First-principles data

[r2SCAN on HSE06 geometries] alpha-GaN, Mn incorporated on the Ga sublattice (Mn_Ga), charge +2, spin 1, about C3v symmetry, nucleus: Ga with 4 N at 1.94 to 1.96 Å, 5.53 Å from the atom with the most spin, mean of 3 alike (remark: the isotropic part lacks core polarization; in a test radical the isotropic part was over 25% off the all-electron value): isotropic hyperfine parameter a(⁶⁹Ga) = 2.22 MHz, ⁶⁹Ga anisotropic hyperfine parameter b (A∥ = a + 2b) = 0.14 MHz